Computed values

r²SCAN+rVV10 gives hexagonal La₃N (P6₃/mcm) a m(La) of 0.15 μB.

r2SCAN gives orthorhombic La₂YPt (Pnma) a m(La) of 0.05 μB and a m(Y) of 0.04 μB.

r2SCAN predicts that tetragonal La₂Sc₄Ge₃O₂ (I4/mmm) has a m(La) of 0.13 μB and a m(Sc) of 0.06 μB.

r2SCAN gives ScRu2In (P4/mmm) a m(Sc) of -0.05 μB and a m(Ru) of 0.31 μB.

r2SCAN predicts that Sr2CuRhO6 (I4/m) has a m(Cu) of 0.78 μB and a m(Rh) of 1.16 μB.

r2SCAN predicts that Ba12Sr6Ca (R-3) has a m(Sr) of 0.05 μB and a m(Ca) of -0.17 μB.

r²SCAN+rVV10 gives tetragonal RbLiPa₂Te₅ (I4/mcm) a m(Pa) of 0.96 μB.

r²SCAN+U gives triclinic Li₂NpSnCl₈ (P1̄) a m(Np) of 2.87 μB.

r²SCAN+rVV10 predicts that CrZrSe4 (P2/m) has a m(Cr) of 2.73 μB.

r²SCAN+rVV10 gives Rb3U3VS8 (R-3m) a m(U) of 2.19 μB and a m(V) of 2.35 μB.

r²SCAN+U predicts that cubic Na₃Mn₄F₁₂ (Im3̄) has a m(Mn) of 4.08 μB and a m(F) of 0.04 μB.

r²SCAN+rVV10 predicts that C10H14Cd2Cl4CuN4O8 (P-1) has a m(Cu) of 0.69 μB.

r²SCAN+rVV10 predicts that Rb3CePu2S6 (C2/m) has a m(Ce) of 1.01 μB and a m(Pu) of 4.74 μB.

r2SCAN predicts that Ni2Ru (C2/m) has a m(Ru) of 0.19 μB.

r²SCAN+rVV10 predicts that monoclinic Tl₂La₂PaS₆ (C2/m) has a m(Pa) of 0.88 μB.

r²SCAN+U predicts that orthorhombic Na₂PuO₄ (Pbam) has a m(Pu) of 1.88 μB.